First-principles data

formula, symmetry, system, method, remark, result
Au3Ag, P63/mmc, "neutral Ag vacancy, 24-atom cell", PBEsol, doubtful, "near-Fermi-level density of states (DOS, window half-width ≈ 0.4 eV) 0.250 states/eV per atom"
cubic rhodium platinum silicide RhPtSi, #216, "substitutional Ir on the Pt site (Ir_{Pt}), 1-in-8 replacement", LDA, -, energy of substitution 0.61 eV